Simulation summary

[DFT-PBEsol] InRh₂Mg [Cmcm]: volume = 15 Å³ per atom
[SevenNet-l3i5 (machine-learned potential)] Pt₂LaSi₂ [Fmmm]: elastic constant C44 = 49.92 GPa, Poisson's ratio (Hill average) = 0.375, longitudinal speed of sound in a polycrystal = 4.140 km/s, transverse speed of sound in a polycrystal = 1.849 km/s, elastic Debye temperature = 234.6 K
[DFT-r2SCAN] ordered ZnS₀.₂₅Te₀.₇₅ [P3m1], point defect Sb_Te (site 2 of 3), 1 of 12 replaced: lattice constant a = 4.181 Å, lattice constant c = 13.84 Å, mean distance from the doped site to its 4 nearest neighbours = 2.576 Å, change in volume per atom = -0.277 %
[DFT-r2SCAN] Rh₂Ta [I4₁/amd]: lattice constant a = 3.853 Å, lattice constant c = 24.07 Å, density = 14.38 g/cm³, mean distance to the nearest neighbour = 2.684 Å, shortest distance between two atoms = 2.661 Å
[BEEF-vdW] Ga₃RhCa₃Ge₂ [P-62m] (remark: doubtful: it includes the strain energy of another functional's geometry): formation energy = -0.6 eV per atom
[r2SCAN+rVV10] ordered SiSe₀.₂₅S₀.₇₅ [P1]: formation energy = -0.5 eV per atom
[DFT-PBEsol] CuNaC₂ [P4/mmm], (110) facet, film 10.5 angstroms in thickness: calculated smallest direct gap = 1.200 eV
[DFT (LDA)] Pb₃SSeTe [C2/m], (100) facet, film 19.5 angstroms in thickness (remark: doubtful: it includes the strain energy of another functional's geometry): surface energy = 0.6 J/m²